Relaxed structures from a DFT study of Rh on Ge's site in Ge4Se3S (P-1)

They can include metastable forms and reference structures, such as a clean host or a free molecule. Learned potentials proposed many of the starting structures, and made any amorphous part.

A periodic cell (Ge71RhS18Se54, charge +1), relaxed in r2SCAN+rVV10:
144
Lattice="7.2487 8.5952 -10.8559 7.1351 8.7137 10.8612 10.3895 -8.62 10.8881" pbc="T T T"
S 5.499 6.305 -7.03
Se 7.911 9.218 -6.965
Ge 7.877 6.619 -6.632
Ge 7.554 4.619 -4.145
Ge 13.429 4.608 -4.098
Ge 10.035 7.576 -4.133
Se 10.077 5.025 -3.844
S 12.416 7.967 -3.789
Se 7.068 5.193 -1.695
Ge 6.909 7.771 -1.653
Se 9.449 7.968 -1.686
Se 11.76 10.864 -1.686
Se 4.689 2.206 -1.626
Se 10.579 2.152 -1.607
Se 12.981 5.068 -1.604
Ge 9.228 10.492 -1.523
Ge 11.703 13.398 -1.46
Ge 13.906 1.832 -1.406
Ge 2.162 1.857 -1.428
Ge 8.046 1.85 -1.401
Ge 4.584 4.761 -1.391
Ge 12.844 7.614 -1.414
Ge 10.468 4.687 -1.338
Ge 10.826 6.834 1.343
Ge 15.636 12.594 1.349
Ge 12.016 1.037 1.427
Ge 17.762 1.036 1.437
Ge 6.031 1.054 1.353
Ge 8.46 3.923 1.416
Ge 14.311 3.933 1.391
Ge 16.751 6.695 1.447
Ge 13.263 9.684 1.414
Se 5.932 3.595 1.627
Se 8.318 6.465 1.599
Se 10.734 9.366 1.609
Se 13.12 12.228 1.616
Se 3.53 0.673 1.688
Se 9.506 0.659 1.685
Se 11.814 3.572 1.662
Se 14.217 6.455 1.661
Se 16.673 9.235 1.704
Se 15.553 15.12 1.708
Se 17.707 3.495 1.936
Se 15.34 0.666 1.951
S 4.147 -2.248 3.818
S 10.036 -2.237 3.832
Se 6.476 0.711 3.846
S 3.093 3.571 3.825
S 8.89 3.563 3.794
S 14.676 3.626 3.833
Se 11.222 6.5 3.85
S 7.83 9.331 3.776
S 13.699 9.333 3.793
Se 10.146 12.245 3.829
Se 16.05 12.211 3.845
Se 12.444 0.703 3.972
Se 17.149 6.306 3.994
Ge 6.533 -1.852 4.143
Ge 5.478 3.975 4.124
Ge 11.258 3.955 4.15
Ge 7.9 6.913 4.094
Ge 13.738 6.923 4.148
Ge 10.213 9.695 4.103
Ge 12.678 12.591 4.114
Ge 18.586 12.629 4.137
Ge 12.425 -1.888 4.175
Ge 8.984 1.142 4.157
Ge 3.22 1.162 4.22
Ge 16.085 9.675 4.171
Ge 14.898 1.322 4.403
Ge 16.972 3.781 4.356
Rh 17.104 1.604 5.865
Ge 14.591 -1.052 6.626
Ge 5.093 1.789 6.715
Ge 10.841 1.812 6.749
Ge 19.349 4.747 6.678
Ge 13.315 4.869 6.748
Ge 12.035 -3.984 6.768
Ge 8.631 -1.026 6.761
S 16.982 -0.629 6.795
Se 19.382 2.164 6.798
Ge 7.536 4.772 6.754
Ge 9.868 7.582 6.757
Ge 21.639 7.585 6.777
Ge 15.717 7.681 6.761
Ge 12.349 10.547 6.75
Ge 18.242 10.535 6.763
Se 13.338 2.281 6.925
Se 8.702 -3.58 7.031
Se 14.571 -3.585 6.99
Se 7.596 2.214 7.036
S 15.721 5.264 6.979
Se 12.401 7.995 7.03
Se 18.272 7.989 7.025
S 11.008 -0.619 7.063
S 9.925 5.152 7.075
S 21.708 5.152 7.056
S 14.736 10.919 7.09
S 20.632 10.902 7.091
Se 16.446 2.207 8.303
Se 14.051 -0.652 9.1
Se 18.779 5.057 9.15
Ge 16.263 4.575 9.197
Se 7 5.118 9.239
Se 12.884 5.126 9.248
Se 9.196 -6.433 9.299
Se 11.618 -3.523 9.263
Se 8.126 -0.674 9.251
Ge 14.118 1.89 9.265
Se 10.508 2.243 9.257
Se 9.443 8.02 9.253
Se 15.313 8.023 9.265
Se 21.192 8 9.276
Ge 11.511 -0.962 9.409
Ge 10.356 4.791 9.445
Ge 9.102 -3.886 9.527
Ge 8.007 1.861 9.542
Ge 18.67 7.599 9.509
Ge 6.926 7.657 9.514
Ge 12.797 7.662 9.537
Ge 15.352 -1.79 12.206
Ge 14.283 3.973 12.229
Ge 20.143 3.977 12.215
Ge 11.938 1.031 12.323
Ge 17.789 1.063 12.296
Ge 10.829 6.846 12.328
Ge 16.733 6.83 12.324
Ge 12.982 -4.734 12.373
Ge 22.6 6.847 12.383
Se 12.835 -2.187 12.523
Se 15.257 0.751 12.464
Se 11.762 3.584 12.508
Se 17.627 3.608 12.459
Se 14.197 6.522 12.52
Se 20.075 6.519 12.541
Se 15.761 -2.099 14.713
S 12.364 0.665 14.69
Se 14.679 3.646 14.737
Ge 12.455 -1.765 15.026
Ge 14.755 1.087 14.973
Ge 17.211 4.041 14.973
Ge 16.858 1.93 17.659
Se 16.917 -0.628 17.902
S 19.246 2.307 17.955

A periodic cell (Ge71RhS18Se54, charge -1), relaxed in r2SCAN+rVV10:
144
Lattice="7.2487 8.5952 -10.8559 7.1351 8.7137 10.8612 10.3895 -8.62 10.8881" pbc="T T T"
S 5.476 6.332 -7.024
Se 7.907 9.253 -6.922
Ge 7.842 6.661 -6.603
Ge 13.417 4.634 -4.077
Ge 7.539 4.661 -4.115
Ge 10.015 7.634 -4.103
Ge 12.291 10.469 -4.061
Se 9.244 10.842 -3.938
Se 10.06 5.07 -3.827
S 12.391 8.027 -3.772
Se 7.08 5.209 -1.655
Se 9.451 8.004 -1.653
Se 4.689 2.236 -1.613
Se 10.568 2.193 -1.599
Se 12.98 5.108 -1.593
Ge 6.904 7.801 -1.645
Se 11.946 10.884 -1.559
Ge 2.166 1.904 -1.401
Ge 8.039 1.883 -1.387
Ge 4.596 4.786 -1.363
Ge 12.826 7.659 -1.408
Ge 9.388 10.552 -1.445
Ge 11.793 13.427 -1.382
Ge 13.916 1.865 -1.343
Ge 10.467 4.727 -1.327
Ge 6.023 1.042 1.392
Ge 11.908 1.026 1.447
Ge 10.85 6.836 1.375
Ge 13.288 9.694 1.444
Ge 15.622 12.615 1.375
Ge 17.681 1.049 1.457
Ge 8.494 3.908 1.45
Ge 14.359 3.88 1.527
Ge 16.766 6.698 1.491
Se 9.354 0.681 1.595
Se 5.96 3.591 1.643
Se 8.339 6.46 1.631
Se 10.755 9.372 1.64
Se 13.118 12.235 1.648
Se 3.497 0.689 1.695
Se 11.824 3.586 1.65
Se 14.235 6.447 1.663
Se 16.677 9.25 1.704
Se 15.522 15.14 1.733
Se 15.287 0.692 1.977
Se 17.683 3.502 1.985
S 4.11 -2.229 3.826
S 9.923 -2.238 3.793
S 8.929 3.532 3.812
S 3.113 3.564 3.846
S 7.838 9.344 3.79
S 13.723 9.333 3.815
Se 6.454 0.711 3.871
Se 12.139 0.748 3.921
S 14.64 3.68 3.919
Se 5.391 6.511 3.852
Se 11.258 6.494 3.873
Se 16.045 12.224 3.872
Se 17.165 6.338 4.022
Ge 6.499 -1.831 4.14
Ge 9.046 1.087 4.1
Ge 11.305 3.921 4.128
Ge 5.498 3.953 4.136
Ge 7.915 6.922 4.116
Ge 13.783 6.902 4.138
Ge 10.22 9.728 4.122
Ge 12.671 12.64 4.137
Ge 12.291 -1.743 4.175
Ge 3.219 1.144 4.213
Ge 19.69 6.841 4.201
Ge 16.105 9.681 4.171
Ge 18.565 12.653 4.15
Ge 16.929 3.738 4.45
Ge 14.975 1.288 4.783
Rh 17.154 1.643 5.902
Ge 14.598 -1.043 6.635
Ge 10.85 1.837 6.74
Ge 19.476 4.708 6.716
Ge 13.367 4.895 6.74
Ge 12.029 -3.947 6.77
Ge 8.607 -0.98 6.774
S 16.97 -0.653 6.834
Ge 7.581 4.795 6.787
Ge 9.895 7.606 6.775
Ge 21.675 7.6 6.816
Ge 15.751 7.694 6.755
Ge 12.364 10.578 6.763
Ge 18.252 10.558 6.782
Se 14.568 -3.564 7.01
Se 8.689 -3.541 7.046
Se 13.365 2.309 6.951
S 15.768 5.285 7.004
Se 12.416 8.027 7.05
S 10.991 -0.594 7.074
Se 7.63 2.258 7.056
S 9.97 5.185 7.105
S 21.818 5.192 7.123
Se 18.293 8.018 7.051
S 14.742 10.948 7.1
S 20.634 10.932 7.134
Se 16.527 2.226 8.325
Se 14.045 -0.624 9.121
Ge 16.315 4.589 9.224
Se 18.82 5.096 9.178
Se 12.924 5.151 9.25
Se 9.201 -6.39 9.32
Se 11.617 -3.48 9.275
Se 8.109 -0.629 9.264
Ge 14.186 1.913 9.289
Se 10.57 2.266 9.26
Se 7.071 5.167 9.283
Se 21.219 8.039 9.309
Se 9.466 8.07 9.271
Se 15.33 8.055 9.259
Ge 11.508 -0.916 9.423
Ge 9.1 -3.843 9.547
Ge 8.047 1.912 9.546
Ge 10.405 4.808 9.472
Ge 18.698 7.624 9.545
Ge 6.958 7.701 9.553
Ge 12.822 7.683 9.556
Ge 15.356 -1.803 12.236
Ge 14.254 3.972 12.232
Ge 20.138 4.03 12.236
Ge 11.937 1.037 12.338
Ge 17.811 1.061 12.306
Ge 16.65 6.848 12.283
Ge 10.789 6.865 12.335
Ge 12.945 -4.742 12.404
Ge 22.557 6.941 12.368
Se 12.839 -2.185 12.547
Se 15.275 0.743 12.475
Se 11.744 3.589 12.518
Se 17.622 3.606 12.459
Se 14.127 6.511 12.505
Se 20.03 6.56 12.557
S 12.37 0.688 14.704
Se 14.663 3.638 14.741
Se 20.528 3.652 14.738
Ge 14.756 1.084 14.982
Ge 17.184 4.068 14.959
Ge 16.858 1.972 17.684
Se 16.941 -0.576 17.936
S 19.245 2.345 17.976

A periodic cell (Ge71RhS18Se54, charge -3), relaxed in r2SCAN+rVV10:
144
Lattice="7.2487 8.5952 -10.8559 7.1351 8.7137 10.8612 10.3895 -8.62 10.8881" pbc="T T T"
S 5.522 6.336 -7.026
Se 7.912 9.251 -6.959
Ge 7.903 6.678 -6.669
Ge 13.435 4.626 -4.072
Ge 7.514 4.69 -4.051
Ge 9.996 7.63 -4.095
Ge 12.272 10.461 -4.07
S 6.649 7.721 -3.898
Se 9.226 10.801 -3.928
Se 4.199 4.95 -3.832
Se 10.053 5.069 -3.826
S 12.384 8.018 -3.782
Se 4.703 2.156 -1.596
Se 10.575 2.184 -1.612
Se 7.132 5.041 -1.554
Se 12.99 5.097 -1.596
Ge 6.939 7.641 -1.555
Se 9.483 7.972 -1.629
Se 11.945 10.867 -1.561
Ge 2.176 1.868 -1.384
Ge 8.041 1.85 -1.404
Ge 12.826 7.65 -1.421
Ge 9.377 10.525 -1.441
Ge 11.805 13.409 -1.405
Ge 13.932 1.836 -1.341
Ge 4.624 4.689 -1.315
Ge 10.476 4.719 -1.334
Ge 6.052 1.035 1.392
Ge 11.938 1.012 1.449
Ge 17.723 1.143 1.407
Ge 10.896 6.811 1.393
Ge 16.786 6.857 1.436
Ge 15.679 12.623 1.391
Ge 8.543 3.875 1.472
Ge 13.348 9.663 1.466
Se 9.368 0.671 1.561
Se 8.382 6.434 1.65
Se 14.272 6.426 1.638
Se 16.656 9.443 1.573
Se 3.513 0.724 1.661
Se 6.006 3.574 1.658
Se 11.905 3.562 1.653
Ge 14.495 3.833 1.67
Se 10.801 9.353 1.652
Se 13.171 12.207 1.65
Se 15.528 15.174 1.671
Se 15.314 0.715 1.934
Se 17.704 3.577 1.994
S 9.949 -2.262 3.789
S 4.117 -2.19 3.803
S 9.002 3.494 3.819
S 3.134 3.568 3.837
S 7.875 9.326 3.794
S 13.81 9.29 3.815
Se 6.475 0.703 3.864
Se 12.1 0.733 3.919
Se 5.408 6.499 3.85
Se 11.316 6.462 3.877
Se 17.099 6.715 3.897
Se 10.186 12.262 3.85
Se 16.08 12.26 3.862
S 14.712 3.667 4.027
Ge 6.501 -1.814 4.13
Ge 9.125 1.049 4.08
Ge 5.505 3.936 4.145
Ge 11.39 3.887 4.12
Ge 7.929 6.898 4.124
Ge 13.868 6.857 4.104
Ge 16.22 9.614 4.089
Ge 10.259 9.712 4.126
Ge 12.723 12.644 4.136
Ge 12.309 -1.745 4.181
Ge 3.205 1.144 4.182
Ge 19.568 6.979 4.165
Ge 15.051 1.276 4.789
Ge 17.093 3.708 4.818
Rh 17.154 1.577 5.877
Ge 14.701 -1.123 6.669
Ge 10.883 1.823 6.733
Ge 19.483 4.678 6.661
Ge 13.389 4.833 6.707
Ge 15.756 7.661 6.74
Ge 12.067 -3.982 6.789
Ge 8.629 -0.992 6.764
Ge 7.581 4.786 6.775
Ge 9.915 7.588 6.766
Ge 12.383 10.545 6.767
Ge 18.259 10.554 6.772
Se 7.614 2.253 7.031
Se 13.375 2.264 6.993
S 15.779 5.251 7.015
Se 18.304 8.006 7.036
Se 8.706 -3.547 7.068
S 11.007 -0.612 7.081
S 9.976 5.174 7.093
S 21.858 5.163 7.101
Se 12.431 7.988 7.052
S 14.745 10.924 7.102
S 20.645 10.919 7.134
Se 16.498 2.175 8.357
Se 18.828 5.066 9.144
Se 14.069 -0.667 9.152
Se 8.107 -0.627 9.245
Se 10.556 2.265 9.241
Se 12.937 5.115 9.236
Se 15.349 8.01 9.24
Se 9.215 -6.416 9.305
Se 11.634 -3.505 9.283
Ge 16.325 4.541 9.253
Se 7.082 5.155 9.272
Se 9.466 8.045 9.265
Se 21.225 8.009 9.289
Ge 11.543 -0.944 9.437
Ge 14.175 1.869 9.352
Ge 8.027 1.921 9.522
Ge 10.416 4.799 9.46
Ge 18.706 7.582 9.53
Ge 9.123 -3.869 9.583
Ge 12.845 7.636 9.556
Ge 6.96 7.686 9.555
Ge 15.356 -1.814 12.234
Ge 14.295 3.994 12.213
Ge 20.193 4.03 12.238
Ge 17.858 1.04 12.302
Ge 11.938 1.135 12.264
Ge 16.679 6.844 12.274
Ge 10.792 6.907 12.305
Ge 12.9 -4.705 12.378
Se 17.677 3.59 12.447
Ge 22.591 6.967 12.364
Se 12.846 -2.142 12.54
Se 15.32 0.737 12.458
Se 11.786 3.669 12.48
Se 14.16 6.517 12.493
Se 20.058 6.558 12.559
S 12.395 0.811 14.641
Se 14.706 3.646 14.725
Ge 17.221 4.052 14.947
Ge 14.771 1.104 14.951
Ge 11.319 4.1 14.98
Ge 14.445 -1.028 17.644
Ge 16.868 1.959 17.67
Se 16.957 -0.585 17.928
S 19.248 2.313 17.984

A periodic cell (Ge71RhS18Se54, charge -2, atomic moments summing to 0.8 μB), relaxed in r2SCAN+rVV10:
144
Lattice="7.2487 8.5952 -10.8559 7.1351 8.7137 10.8612 10.3895 -8.62 10.8881" pbc="T T T"
S 5.508 6.329 -7.023
Se 7.925 9.246 -6.934
Ge 7.885 6.663 -6.643
Ge 13.424 4.634 -4.074
Ge 7.518 4.666 -4.077
Ge 10.002 7.627 -4.101
Ge 12.286 10.456 -4.074
S 6.606 7.794 -3.957
Se 9.21 10.821 -3.953
Se 10.052 5.067 -3.825
S 12.386 8.018 -3.776
Se 4.687 2.181 -1.602
Se 10.566 2.186 -1.605
Se 7.11 5.092 -1.592
Se 12.983 5.101 -1.593
Ge 6.908 7.684 -1.596
Se 9.455 7.98 -1.645
Se 11.921 10.875 -1.573
Ge 9.355 10.529 -1.456
Ge 2.162 1.876 -1.39
Ge 8.035 1.858 -1.397
Ge 12.824 7.652 -1.413
Ge 11.778 13.415 -1.402
Ge 13.914 1.852 -1.35
Ge 4.609 4.72 -1.331
Ge 10.469 4.722 -1.329
Ge 6.046 1.049 1.382
Ge 17.714 1.121 1.45
Ge 10.873 6.827 1.384
Ge 15.655 12.62 1.382
Ge 11.947 1.026 1.457
Ge 8.517 3.898 1.454
Ge 16.776 6.803 1.465
Ge 13.319 9.68 1.453
Se 9.387 0.68 1.593
Se 5.984 3.589 1.648
Ge 14.431 3.868 1.602
Se 8.358 6.453 1.637
Se 10.781 9.364 1.645
Se 16.658 9.375 1.618
Se 13.146 12.224 1.647
Se 3.52 0.711 1.675
Se 11.868 3.579 1.656
Se 14.249 6.446 1.652
Se 15.534 15.158 1.697
Se 15.316 0.71 1.996
Se 17.692 3.556 2.027
S 4.121 -2.204 3.815
S 9.952 -2.239 3.799
S 8.959 3.529 3.813
S 3.128 3.57 3.84
Se 5.399 6.511 3.848
S 7.854 9.34 3.79
S 13.767 9.316 3.812
Se 10.164 12.266 3.848
Se 6.475 0.713 3.864
Se 12.179 0.739 3.933
Se 11.284 6.485 3.876
Se 17.116 6.59 3.945
Se 16.065 12.248 3.867
S 14.665 3.68 3.978
Ge 6.509 -1.823 4.134
Ge 9.069 1.089 4.097
Ge 11.348 3.914 4.127
Ge 5.502 3.953 4.138
Ge 7.918 6.915 4.116
Ge 13.828 6.886 4.122
Ge 10.238 9.72 4.121
Ge 16.167 9.658 4.113
Ge 12.699 12.636 4.136
Ge 18.573 12.679 4.135
Ge 12.325 -1.752 4.184
Ge 3.221 1.151 4.195
Ge 19.598 6.941 4.183
Ge 17.012 3.727 4.685
Ge 15.031 1.311 4.765
Rh 17.163 1.607 5.895
Ge 14.655 -1.099 6.66
Ge 10.869 1.825 6.733
Ge 19.46 4.695 6.678
Ge 13.372 4.86 6.723
Ge 15.752 7.679 6.734
Ge 12.043 -3.974 6.788
Ge 8.621 -0.991 6.772
Ge 7.577 4.787 6.772
Ge 9.898 7.596 6.769
Ge 21.673 7.592 6.799
Ge 12.367 10.557 6.767
Ge 18.249 10.559 6.776
Se 14.568 -3.634 7.043
Se 7.618 2.25 7.042
Se 13.371 2.284 6.975
S 15.77 5.267 7.002
Se 12.416 8.004 7.05
Se 18.297 8.015 7.045
Se 8.696 -3.549 7.059
S 11.001 -0.608 7.079
S 9.966 5.177 7.097
S 21.81 5.181 7.101
S 14.737 10.929 7.101
S 20.635 10.929 7.129
Se 16.511 2.196 8.357
Se 14.049 -0.655 9.14
Se 10.555 2.264 9.247
Ge 16.314 4.563 9.238
Se 12.924 5.131 9.24
Se 18.818 5.081 9.154
Se 15.337 8.027 9.242
Se 9.2 -6.404 9.319
Se 11.622 -3.497 9.286
Se 8.106 -0.629 9.255
Ge 14.178 1.881 9.326
Se 7.057 5.154 9.266
Se 9.457 8.049 9.267
Se 21.214 8.025 9.301
Ge 11.52 -0.933 9.435
Ge 8.033 1.914 9.535
Ge 10.405 4.801 9.465
Ge 18.696 7.605 9.538
Ge 6.947 7.687 9.548
Ge 9.107 -3.856 9.57
Ge 12.832 7.659 9.552
Ge 15.347 -1.804 12.234
Ge 14.277 3.995 12.219
Ge 20.169 4.03 12.236
Ge 11.932 1.105 12.294
Ge 17.836 1.053 12.302
Ge 16.683 6.85 12.286
Ge 10.801 6.89 12.318
Ge 12.906 -4.712 12.394
Ge 22.583 6.958 12.377
Se 12.835 -2.152 12.548
Se 15.297 0.745 12.466
Se 11.766 3.647 12.493
Se 17.652 3.602 12.455
Se 14.158 6.527 12.498
Se 20.054 6.559 12.558
S 12.375 0.778 14.665
Se 14.688 3.65 14.73
Ge 14.758 1.102 14.964
Ge 17.208 4.067 14.956
Ge 16.856 1.961 17.683
Se 16.943 -0.585 17.927
S 19.239 2.32 17.983

A periodic cell (Ge71RhS18Se54, atomic moments summing to 0.8 μB), relaxed in r2SCAN+rVV10:
144
Lattice="7.2487 8.5952 -10.8559 7.1351 8.7137 10.8612 10.3895 -8.62 10.8881" pbc="T T T"
S 5.496 6.312 -7.022
Se 7.908 9.228 -6.924
Ge 7.872 6.63 -6.619
Ge 7.538 4.632 -4.105
Ge 13.421 4.619 -4.087
Ge 10.019 7.595 -4.117
Ge 12.328 10.408 -4.11
Se 9.064 10.804 -4.043
Se 10.063 5.042 -3.838
S 12.403 7.982 -3.781
Se 9.445 7.978 -1.672
Se 4.686 2.189 -1.61
Se 10.574 2.166 -1.596
Se 7.076 5.137 -1.643
Se 12.98 5.082 -1.597
Ge 6.901 7.721 -1.631
Se 11.81 10.871 -1.641
Ge 9.263 10.511 -1.507
Ge 13.907 1.844 -1.388
Ge 2.161 1.863 -1.408
Ge 8.041 1.85 -1.392
Ge 4.584 4.737 -1.361
Ge 12.837 7.63 -1.411
Ge 11.72 13.406 -1.438
Ge 10.464 4.703 -1.337
Ge 12.005 1.032 1.448
Ge 6.029 1.053 1.369
Ge 8.468 3.914 1.427
Ge 14.336 3.92 1.448
Ge 10.832 6.833 1.357
Ge 13.268 9.683 1.423
Ge 15.634 12.603 1.365
Ge 17.741 1.066 1.472
Ge 16.753 6.736 1.452
Se 5.941 3.595 1.636
Se 8.319 6.46 1.614
Se 10.737 9.368 1.619
Se 13.118 12.224 1.624
Se 3.525 0.678 1.695
Se 9.484 0.662 1.671
Se 11.821 3.572 1.663
Se 14.22 6.457 1.657
Se 16.657 9.282 1.674
Se 15.547 15.13 1.721
Se 15.327 0.68 1.973
Se 17.69 3.522 1.954
S 4.138 -2.243 3.828
S 10.013 -2.235 3.83
S 3.094 3.569 3.829
S 8.9 3.556 3.803
Se 5.373 6.513 3.833
S 7.827 9.334 3.781
S 13.712 9.333 3.797
Se 10.147 12.25 3.835
Se 6.48 0.71 3.862
S 14.661 3.653 3.864
Se 11.232 6.495 3.862
Se 16.051 12.222 3.858
Se 12.392 0.714 3.974
Se 17.129 6.405 3.973
Ge 6.524 -1.849 4.143
Ge 8.995 1.13 4.148
Ge 11.275 3.943 4.146
Ge 5.472 3.964 4.13
Ge 7.896 6.912 4.104
Ge 13.757 6.917 4.138
Ge 10.212 9.702 4.111
Ge 12.68 12.604 4.12
Ge 18.581 12.633 4.137
Ge 12.403 -1.855 4.187
Ge 3.216 1.158 4.226
Ge 19.66 6.856 4.171
Ge 16.101 9.674 4.153
Ge 16.98 3.805 4.447
Ge 14.908 1.336 4.494
Rh 17.13 1.582 5.913
Ge 14.615 -1.075 6.642
Ge 10.848 1.818 6.743
Ge 19.381 4.725 6.676
Ge 13.335 4.868 6.742
Ge 12.036 -3.984 6.782
Ge 8.621 -1.009 6.766
Ge 7.544 4.781 6.765
Ge 9.872 7.586 6.77
Ge 21.644 7.585 6.795
Ge 15.727 7.683 6.763
Ge 12.352 10.546 6.762
Ge 18.236 10.546 6.774
S 16.97 -0.742 6.862
Se 13.349 2.281 6.929
Se 8.693 -3.566 7.044
Se 14.568 -3.606 7.016
Se 7.602 2.229 7.042
S 15.738 5.263 6.982
Se 12.402 7.993 7.04
Se 18.278 7.999 7.037
S 10.998 -0.615 7.068
S 9.934 5.158 7.083
S 21.733 5.156 7.072
S 14.732 10.915 7.1
S 20.625 10.911 7.106
Se 16.48 2.186 8.322
Se 14.043 -0.659 9.118
Se 18.788 5.069 9.149
Ge 16.28 4.562 9.203
Se 12.897 5.126 9.247
Se 9.195 -6.424 9.308
Se 11.612 -3.51 9.274
Se 8.12 -0.66 9.257
Ge 14.145 1.882 9.267
Se 10.52 2.25 9.256
Se 7.013 5.127 9.253
Se 9.443 8.03 9.265
Se 15.321 8.02 9.27
Se 21.195 8.013 9.291
Ge 11.506 -0.947 9.417
Ge 9.099 -3.875 9.544
Ge 8.017 1.878 9.546
Ge 10.372 4.794 9.451
Ge 18.673 7.602 9.523
Ge 6.927 7.664 9.528
Ge 12.806 7.658 9.546
Ge 15.339 -1.796 12.219
Ge 14.278 3.978 12.229
Ge 20.146 3.992 12.222
Ge 11.929 1.046 12.321
Ge 17.797 1.055 12.295
Ge 16.723 6.833 12.322
Ge 10.821 6.853 12.337
Ge 12.949 -4.731 12.377
Ge 22.596 6.877 12.387
Se 12.824 -2.18 12.525
Se 15.263 0.749 12.466
Se 11.759 3.597 12.504
Se 17.63 3.602 12.462
Se 14.189 6.522 12.518
Se 20.069 6.532 12.551
S 12.362 0.697 14.686
Se 14.679 3.644 14.736
Ge 14.75 1.085 14.972
Ge 17.209 4.048 14.97
Ge 16.852 1.944 17.67
Se 16.919 -0.61 17.916
S 19.237 2.308 17.973

A periodic cell (Ge71RhS18Se54, charge -1), relaxed in r2SCAN+rVV10:
144
Lattice="7.2487 8.5952 -10.8559 7.1351 8.7137 10.8612 10.3895 -8.62 10.8881" pbc="T T T"
S 5.517 6.327 -7.02
Se 7.904 9.243 -6.951
Ge 7.905 6.656 -6.651
Ge 13.416 4.634 -4.082
Ge 7.49 4.654 -4.053
Ge 9.987 7.595 -4.112
Ge 12.297 10.408 -4.127
S 6.603 7.68 -3.916
Se 4.166 4.946 -3.827
Se 10.033 5.047 -3.829
S 12.38 7.989 -3.785
Se 9.435 7.966 -1.659
Se 11.735 10.875 -1.665
Se 4.668 2.134 -1.592
Se 10.558 2.17 -1.595
Se 7.101 5.015 -1.56
Se 12.966 5.086 -1.596
Ge 6.899 7.602 -1.569
Ge 9.18 10.497 -1.539
Ge 11.67 13.405 -1.461
Ge 2.138 1.847 -1.398
Ge 8.024 1.823 -1.393
Ge 13.878 1.844 -1.39
Ge 12.817 7.635 -1.416
Ge 4.586 4.669 -1.312
Ge 10.45 4.707 -1.332
Ge 6.036 1.07 1.369
Ge 17.773 1.182 1.435
Ge 8.484 3.913 1.443
Ge 10.844 6.827 1.367
Ge 16.758 6.865 1.431
Ge 13.297 9.692 1.445
Ge 15.665 12.641 1.383
Ge 12.056 1.038 1.477
Ge 14.399 3.934 1.51
Se 8.33 6.461 1.626
Se 14.222 6.48 1.639
Se 10.759 9.364 1.627
Se 16.635 9.441 1.591
Se 13.144 12.237 1.624
Se 3.533 0.719 1.694
Se 9.533 0.66 1.694
Se 5.956 3.602 1.651
Se 11.86 3.571 1.67
Se 15.553 15.188 1.695
Se 15.362 0.723 1.962
Se 17.687 3.596 2.001
S 4.148 -2.19 3.817
S 3.099 3.608 3.824
S 8.918 3.56 3.816
S 7.843 9.334 3.791
S 13.757 9.327 3.804
Se 10.17 12.25 3.845
S 10.061 -2.238 3.851
Se 6.498 0.724 3.861
S 14.661 3.683 3.91
Se 11.254 6.497 3.865
Se 17.066 6.692 3.9
Se 16.069 12.272 3.855
Se 12.493 0.701 4.005
Ge 6.534 -1.827 4.147
Ge 11.305 3.948 4.145
Ge 5.466 3.977 4.143
Ge 7.891 6.909 4.112
Ge 13.8 6.915 4.116
Ge 10.23 9.698 4.114
Ge 16.172 9.652 4.097
Ge 12.707 12.615 4.119
Ge 12.466 -1.876 4.195
Ge 9.01 1.143 4.167
Ge 3.198 1.205 4.23
Ge 19.546 6.983 4.159
Ge 14.988 1.412 4.431
Ge 17.048 3.771 4.758
Rh 17.08 1.569 5.849
Ge 19.342 4.745 6.634
Ge 14.661 -1.139 6.68
Ge 10.843 1.809 6.742
Ge 13.305 4.835 6.73
Ge 12.036 -4.001 6.806
Ge 8.624 -1.012 6.761
Se 19.382 2.173 6.8
Ge 7.513 4.787 6.757
Ge 9.86 7.583 6.769
Ge 21.615 7.589 6.77
Ge 15.708 7.672 6.751
Ge 12.352 10.528 6.771
Ge 18.215 10.558 6.775
Se 7.569 2.235 7.031
Se 13.33 2.258 6.96
S 15.715 5.243 6.974
S 21.701 5.153 7.047
Se 12.389 7.974 7.049
Se 18.26 8.006 7.03
Se 8.691 -3.562 7.059
S 10.996 -0.619 7.078
S 9.905 5.158 7.079
S 14.72 10.896 7.115
S 20.611 10.924 7.104
Se 16.449 2.144 8.296
Se 18.764 5.058 9.127
Se 14.037 -0.686 9.151
Se 8.098 -0.648 9.244
Se 10.481 2.263 9.244
Ge 16.264 4.518 9.194
Se 6.969 5.126 9.243
Se 12.876 5.099 9.242
Se 9.168 -6.426 9.312
Se 11.6 -3.516 9.289
Ge 14.136 1.85 9.293
Se 9.412 8.02 9.265
Se 15.316 7.982 9.257
Se 21.171 8.01 9.279
Ge 11.505 -0.954 9.434
Ge 10.345 4.802 9.449
Ge 7.979 1.888 9.539
Ge 12.803 7.627 9.549
Ge 18.65 7.588 9.517
Ge 6.891 7.664 9.522
Ge 9.09 -3.876 9.572
Ge 15.319 -1.782 12.227
Ge 14.305 4.018 12.23
Ge 20.18 3.993 12.233
Ge 11.922 1.148 12.266
Ge 17.823 1.053 12.306
Ge 16.776 6.838 12.346
Ge 10.826 6.905 12.323
Ge 12.892 -4.677 12.36
Ge 22.634 6.903 12.395
Se 12.807 -2.124 12.534
Se 15.287 0.766 12.46
Se 17.661 3.605 12.465
Se 11.781 3.686 12.486
Se 20.105 6.54 12.549
Se 14.234 6.555 12.525
S 12.361 0.816 14.638
Se 15.759 -2.097 14.728
Se 14.708 3.669 14.734
Ge 14.745 1.116 14.955
Ge 17.241 4.047 14.976
Ge 11.329 4.093 14.982
Ge 16.831 1.947 17.674
Se 16.895 -0.606 17.908
S 19.215 2.295 17.98
